DFT results

* HgZnTe₂ (P3m1), uniaxial strain ε = +1.5% along [0001]: PBE0 calculated energy band gap 1.39 eV